First-principles data

Formula, Symmetry, System, Theory, Remark, Result
alpha-aluminum oxide, R-3c, "(Y_Al + H_i) complex, charge +1, atom: Y with 7 O at 2.04 to 3.06 Å, part of the defect", HSE06 ΔSCF on r2SCAN geometries, "such values missed their lab check, which had only other elements", Y 3d XPS chemical shift vs. Y on the Al site (q = 0) 0.66 eV
romarchite (tin monoxide), -, "(Y_Sn + Y_Sn) complex, charge 0, atom: Y with 5 O at 2.10 to 2.26 Å, part of the defect", PBEsol ΔSCF on r2SCAN geometries, "such values missed their lab check, which had only other elements; less sure, as charge may have moved towards the hole", Y 3d XPS chemical shift vs. Y on the Sn site (q = +1) -0.85 eV